Simulation summary

Compound, Symmetry, Case, Theory, Remark, Result
hafnium zirconate, Pc, "Ga(Hf)–V(O), polar orthorhombic phase, Hf and Zr in alternate (001) planes, charge +2, spin 1/2, on the O site with 2 Hf and 1 Zr at a mean 2.11 Å, about C1 symmetry, nucleus: O with 1 Hf at 2.07 Å, 2 Zr at 2.07 to 2.19 Å and 1 Ga at 2.37 Å, 2.71 Å from the atom with the most spin", hybrid DFT (HSE06), -, isotropic hyperfine interaction with the oxygen-17 nucleus -8.56 MHz; anisotropic ¹⁷O hyperfine coupling constant b (A∥ = a + 2b) -6.01 MHz; eQV_zz/h at the ¹⁷O nucleus -1.56 MHz; asymmetry of the EFG tensor 0.22; local spin population from Voronoi analysis 0.032 electrons; s-orbital spin population in the atom's PAW sphere 0.001 electrons
baddeleyite (zirconium oxide), -, "Tc(Zr), charge -3, spin 1, about C1 symmetry, nucleus: O with 1 Tc at 1.98 Å and 2 Zr at 1.99 to 2.11 Å, 1.98 Å from the atom with the most spin", hybrid DFT (HSE06), this charge is never the stable one; the ground state is unsure, isotropic hyperfine interaction with the oxygen-17 nucleus -2.44 MHz; anisotropic ¹⁷O hyperfine coupling constant b (A∥ = a + 2b) 3.31 MHz; eQV_zz/h at the ¹⁷O nucleus -1.48 MHz; asymmetry of the EFG tensor 0.71; local spin population from Voronoi analysis 0.103 electrons; s-orbital spin population in the atom's PAW sphere 0.001 electrons
monoclinic hafnium dioxide, P21/c, "F(O)–In(Hf), charge -1, spin 1/2, on the O site with 3 Hf at a mean 2.08 Å, about C1 symmetry, nucleus: O with 3 Hf at 2.10 to 2.16 Å and 1 In at 2.33 Å, 2.33 Å from the atom with the most spin", DD-PBE0 on HSE06 geometries, this charge is never the stable one, isotropic hyperfine interaction with the oxygen-17 nucleus -117 MHz; anisotropic ¹⁷O hyperfine coupling constant b (A∥ = a + 2b) -6.47 MHz; eQV_zz/h at the ¹⁷O nucleus -0.54 MHz; local spin population from Voronoi analysis 0.075 electrons
α-quartz SiO2, P3221, "Sn on Si's site next to interstitial Cu, charge 0, spin 1/2, about C1 symmetry, nucleus: O with 1 Si at 1.60 Å and 1 Sn at 1.96 Å, 1.96 Å from the atom with the most spin", hybrid DFT (HSE06), this charge is never the stable one, isotropic hyperfine interaction with the oxygen-17 nucleus -73.7 MHz; anisotropic ¹⁷O hyperfine coupling constant b (A∥ = a + 2b) -17.4 MHz; eQV_zz/h at the ¹⁷O nucleus -4.34 MHz; asymmetry of the EFG tensor 0.83; local spin population from Voronoi analysis 0.102 electrons; s-orbital spin population in the atom's PAW sphere 0.009 electrons
sapphire (aluminium oxide), -, "Ca(Al), charge 0, spin 1/2, about C1 symmetry, nucleus: O with 3 Al at 1.86 to 1.96 Å, 1 O at 2.12 Å and 1 Ca at 2.15 Å, with the most spin", hybrid DFT (HSE06), -, isotropic hyperfine interaction with the oxygen-17 nucleus -68.9 MHz; anisotropic ¹⁷O hyperfine coupling constant b (A∥ = a + 2b) -76.9 MHz; eQV_zz/h at the ¹⁷O nucleus -7.21 MHz; asymmetry of the EFG tensor 0.24; local spin population from Voronoi analysis 0.461 electrons; s-orbital spin population in the atom's PAW sphere 0.012 electrons
hafnon (hafnium orthosilicate), -, "Mn(Hf), charge +2, spin 5/2, about Cs symmetry, nucleus: O with 1 Si at 1.66 Å, 1 Mn at 1.85 Å and 1 Hf at 2.21 Å, 1.85 Å from the atom with the most spin", PBEsol on HSE06 geometries, -, isotropic hyperfine interaction with the oxygen-17 nucleus 0.21 MHz; anisotropic ¹⁷O hyperfine coupling constant b (A∥ = a + 2b) 2.44 MHz; local spin population from Voronoi analysis 0.013 electrons
beta-gallia, -, "In(Ga)–V(O), charge +1, spin 1/2, on the Ga site with 4 O at a mean 1.84 Å and the O site with 3 Ga at a mean 1.91 Å, about Cs symmetry, nucleus: O with 2 Ga at 1.82 to 1.92 Å and 1 In at 2.05 Å, 2.05 Å from the atom with the most spin, mean of 2 alike", r²SCAN on HSE06 geometries, this charge is never the stable one; in a test radical the isotropic part was over 25% off the all-electron value, isotropic hyperfine interaction with the oxygen-17 nucleus -31.5 MHz; anisotropic ¹⁷O hyperfine coupling constant b (A∥ = a + 2b) -10.5 MHz
alpha-quartz germanium oxide, P3121, "F(O)–F(O), charge +1, spin 1/2, about C1 symmetry, nucleus: O with 3 Ge at 1.82 to 2.08 Å, 2.08 Å from the atom with the most spin", PBEsol on HSE06 geometries, this charge is never the stable one, isotropic hyperfine interaction with the oxygen-17 nucleus -112 MHz; anisotropic ¹⁷O hyperfine coupling constant b (A∥ = a + 2b) -12.2 MHz; eQV_zz/h at the ¹⁷O nucleus 7.34 MHz; local spin population from Voronoi analysis 0.090 electrons
hexagonal lanthanum(III) oxide, -, "Al(La)–Y(La), charge +1, spin 1/2, about C1 symmetry, nucleus: O with 1 Y at 2.30 Å, 3 La at 2.41 to 2.50 Å and 1 O at 2.47 Å, 2.47 Å from the atom with the most spin", PBEsol on HSE06 geometries, "a lower, rearranged state exists", isotropic hyperfine interaction with the oxygen-17 nucleus -25.7 MHz; anisotropic ¹⁷O hyperfine coupling constant b (A∥ = a + 2b) -40.3 MHz; eQV_zz/h at the ¹⁷O nucleus -4.46 MHz; local spin population from Voronoi analysis 0.267 electrons